First-principles data

compound; symmetry; case; theory; remark; result; experiment
AlNiAgHf; P63mc; -; PBEsol; -; enthalpy of formation -0.36 eV/atom; -
Hg2Cd4S3Te3; Cm; -; vdW-DF3-opt1; -; enthalpy of formation -0.35 eV/atom; -
WTiGe; P4/nmm; -; r2SCAN; -; volume per atom 15.3 Å³ per atom; -
Sr2TeI2; P-3m1; -; vdW-DF-cx; -; B0 17 GPa; -
SrCdSn; P63mc; -; PET-OMat-S (machine-learned potential); -; "elastic constant C44 32.84 GPa; ν_VRH 0.223; aggregate compressional wave velocity VP 3.456 km s⁻¹; polycrystalline transverse sound velocity 2.063 km s⁻¹; Debye characteristic temperature from elastic data 219.3 K"; -
ZnSrSi; P63/mmc; -; HSE12s; -; theoretical E_gap 0.00 eV; -
La4P3Se; I4/mmm; -; SevenNet-0 (machine-learned potential); without LO-TO splitting; highest-frequency Γ mode without LO–TO splitting 246 1/cm; -
Ga5N4Sb; I-4m2; -; MACE-MPA-0 (machine-learned potential); "doubtful: it relaxed to a cell whose proportions differ from the given one's by over 8%; without LO-TO splitting"; highest-frequency Γ mode without LO–TO splitting 589 1/cm; -
silica (SiO2); Ibam; ε_[100] = -1.2%, uniaxial; r2SCAN; -; "lowest optical-branch frequency at the BZ center (negative for an imaginary mode) -43.64 1/cm; average electronic part of the relative permittivity 2.362; polarization-averaged long-wavelength refractive index 1.537"; "unstrained SiO2 (amorphous): electronic permittivity 2.25; unstrained SiO2 (amorphous, vitreous silica): refractive index 1.45"
RuBaAs; P4/nmm; -1% equibiaxial strain in (001); OFR2; -; theoretical E_gap 0.00 eV; -
scandium tantalate (ScTaO4); Pnc2; -; HISS; -; theoretical E_gap 6.12 eV; -
CaO; P63/mmc; +1.5% biaxial strain in the (0001) plane, other dimensions held; HSE06; -; theoretical E_gap 4.73 eV; unstrained CaO (NaCl type, Fm-3m): band gap 7.0 eV (approximate value)
CuHf2As3; P-4m2; -; r2SCAN; without LO-TO splitting; highest-frequency Γ mode without LO–TO splitting 218 1/cm; -
Ta2NbW5; Pmm2; -; PET-OMAD-S (machine-learned potential); -; lowest optical-branch frequency at the BZ center (negative for an imaginary mode) 102.7 1/cm; -
K2BaMgP2; P-4m2; -; PET-MAD-S 1.6 (machine-learned potential); -; enthalpy of formation -0.67 eV/atom; -
In2Al5P3Bi4; R3m; -; r2SCAN; -; lowest optical-branch frequency at the BZ center (negative for an imaginary mode) 18.21 1/cm; -